DFT results

r2SCAN meta-GGA gives V_Hf⁰ (site 2 of 4) in hafnium zirconium carbide (Hf4Zr3C7) in No. 160 (42-atom cell) a mean density of states in a window of roughly ±0.4 eV centred on E_F of 0.254 states/eV per atom.
DFT (PBEsol) gives ordered AlAs0.5Sb0.5 in No. 12 a mean density of states in a window of roughly ±0.4 eV centred on E_F of 0.376 states/eV per atom.